Computed values

crystal, space group, case, functional, E_surf [J m⁻²]
(110) Mg₃Au₂In surface, Pmc2₁, 4.0 Å film, DFT (r2SCAN), 0.9